Hf4Au4In3Ga (P-43m)
functional: LDA
remark: doubtful: it includes the strain energy of another functional's geometry
energy of mixing from HfAuIn and HfAuGa in the F-43m structure: 6.733 meV/atom